DFT results

crystal	space group	method	result
CoNi2PdSi8	Pmm2	r²SCAN	density ρ 5.211 g/cc; avg. NN distance rNN 2.324 Å; a 3.834 Å; b 5.486 Å; lattice parameter c 7.688 Å; average distance between Ni and its 8 nearest neighbours 2.339 Å
Pb4TeS3	Pm-3m	GGA-PBEsol	density ρ 7.867 g/cc; avg. NN distance rNN 3.028 Å; a 6.057 Å; average distance between Te and its 6 nearest neighbours 3.028 Å; average distance between S and its 6 nearest neighbours 3.028 Å
L10 CuNi	P4/mmm	GGA-PBEsol	density ρ 9.424 g/cc; avg. NN distance rNN 2.468 Å; average distance between Cu and its 12 nearest neighbours 2.479 Å; average distance between Ni and its 12 nearest neighbours 2.479 Å
GeSi4Sn3	R3	r²SCAN	density ρ 4.823 g/cc; avg. NN distance rNN 2.490 Å; a 10.16 Å; lattice parameter c 6.248 Å; average distance between Ge and its 4 nearest neighbours 2.534 Å; average distance between Si and its 4 nearest neighbours 2.539 Å